| Compound | Space group | System | Theory | Result |
|---|---|---|---|---|
| orthorhombic CoGe2 | #64 | - | AM05 | density of states within about 0.4 eV of the Fermi level 0.455 states/eV per atom |
| triclinic Zr4W | #2 | - | LDA | density of states within about 0.4 eV of the Fermi level 1.265 states/eV per atom |
| Ta2Sn2S7Se | P3m1 | +0.75% uniaxial strain along [11-20] | rVV10 | density of states within about 0.4 eV of the Fermi level 0.353 states/eV per atom; energy relative to the unstrained cell 0.454 meV/atom; uniaxial stress, positive in tension 0.850 GPa |
| orthorhombic Ga4NP2As | #25 | - | OFR2 | density of states within about 0.4 eV of the Fermi level 0.024 states/eV per atom |